Simulation summary

rearranged form of fluorinated wurtzite ZnO(10-10), with F, recoil ejection of O from the surface, kick along the outward normal to the O atom, which has 4 O-Zn bonds to the surface and lies 1.75 Å below the highest atom, 1.34 nm² cell at 0 K, one trajectory after a recoil of 7.915 eV by r2SCAN molecular dynamics -> O rise (t = 73.95 fs) 3.54 Å, O rise (t = 94.95 fs) 4.03 Å